compound & space group & system & method & remark & result \\
\hline
AlSb & F-43m & Fe on Al's site & r²SCAN+rVV10 & - & number of singly occupied orbitals in the 0 charge state 5; number of singly occupied orbitals in the -1 charge state 4; number of singly occupied orbitals in the -2 charge state 3; local magnetic moment on the Fe atom in charge state 0, within its PAW sphere 3.53 μB; local magnetic moment on the Fe atom in charge state -1, within its PAW sphere 3.27 μB; local magnetic moment on the Fe atom in charge state -2, within its PAW sphere 2.74 μB \\
amorphous InGaZnO₄ generated with a cooling rate of 270 K/ps & - & O atom (bonded to 1 In, 1 Ga and 1 Zn; 2.48 Å from the defect) at an O vacancy holding one H (charge -1; as H on metal; the missing O was bonded to 2 In and 2 Ga; nearest metals Ga at 2.1 Å, In at 2.4 Å, Ga at 2.4 Å, In at 2.8 Å and In at 3.2 Å) & DFT-r2SCAN & not checked against measurements; a learned potential made the glass; it may ionize in a larger cell; metals trap two of the electrons, and in HSE06 such forms are almost never as stable as charge +1; includes a lasting rearrangement of the glass; without the cell's charged background, about 0.2 eV higher per unit of positive charge; with the core hole its sign may differ & initial-state O 1s binding energy relative to the average for oxygen in the defect-free film -0.39 eV; initial-state oxygen 1s core-electron binding energy minus that of the same atom without the defect -0.11 eV \\
amorphous SiO2 with 4.1 OH per nm² & - & etch step (*O)2SiF2 + HF(g) → (*O)SiF3 + *OH (HF breaking the Si-O back bond; once the site has reacted with 1 HF), at a site where one Si atom starts bonded to F at 1.57, F at 1.58, O at 1.59, O at 1.61 Å, 1.45 nm² cell & r²SCAN+rVV10 & one patch of a glass that a learned potential made; one site of one small amorphous model; the surface is metastable, as it has a lower form & Bader charge of the reacting Si atom at the transition state 3.38 e; Bader charge of the reacting O atom at the transition state -1.59 e; Bader charge of the reacting F atom at the transition state -0.79 e; Bader charge of the reacting H atom at the transition state 0.69 e \\
peroxide center from intrinsic hole trapping in amorphous Ga₂O₃ (q = +2) & - & on atoms within a few Å of an O site at the top of the valence band, originally bonded to Ga at 1.80 Å, Ga at 1.87 Å, Ga at 2.13 Å & DFT-HSE06 & a learned potential made the glass; not checked against measurements, and a related check on crystals missed; a single hole may be bound too weakly; one site in one model & effective two-electron correlation energy (U_eff) -1.03 eV \\